First-principles data

With r2SCAN, we obtain for a neutral Te-site vacancy in CoGeTe (Pbca, No. 61) (24-atom cell) a mean radial shift ⟨Δr⟩ of the defect's first neighbours (negative if inward) of 0.148 Å and a displacement d_max of the most displaced host atom of 0.220 Å. Calculations on a neutral Ru-site vacancy in ScRuRh2B (P4/mmm, No. 123) (30-atom cell) with r2SCAN yield a mean radial shift ⟨Δr⟩ of the defect's first neighbours (negative if inward) of -0.444 Å and a displacement d_max of the most displaced host atom of 0.444 Å. Calculations on a neutral S vacancy in GaAlSeS (P-3m1) (32-atom cell) with r²SCAN+D3(BJ) (remark: doubtful: the cell, or its vacuum, may be too small for this result) yield a mean radial shift ⟨Δr⟩ of the defect's first neighbours (negative if inward) of 0.535 Å and a displacement d_max of the most displaced host atom of 0.544 Å. With r2SCAN, we obtain for a neutral Rh vacancy in LaRhGa (P63/mmc) (24-atom cell) a mean radial shift ⟨Δr⟩ of the defect's first neighbours (negative if inward) of 0.058 Å and a displacement d_max of the most displaced host atom of 0.058 Å. With r2SCAN, we obtain for a neutral Na-site vacancy in Na2Li2HfO4 (C2/m, No. 12) (27-atom cell) a mean radial shift ⟨Δr⟩ of the defect's first neighbours (negative if inward) of 0.070 Å and a displacement d_max of the most displaced host atom of 0.106 Å. With r2SCAN, we obtain for a neutral Ca-site vacancy in CaYZn4 (Immm, No. 71) (24-atom cell) a mean radial shift ⟨Δr⟩ of the defect's first neighbours (negative if inward) of -0.069 Å and a displacement d_max of the most displaced host atom of 0.123 Å. Calculations on a neutral Fe-site vacancy in Mn2FeGaC (P4/mmm, No. 123) (30-atom cell) with r2SCAN yield a mean radial shift ⟨Δr⟩ of the defect's first neighbours (negative if inward) of -0.148 Å and a displacement d_max of the most displaced host atom of 0.148 Å. With r2SCAN, we obtain for a neutral Co antisite on the Ir site in Ir2CoAl3 (P4/mmm, No. 123) (24-atom cell) a mean radial shift ⟨Δr⟩ of the defect's first neighbours (negative if inward) of -0.026 Å and a displacement d_max of the most displaced host atom of 0.051 Å.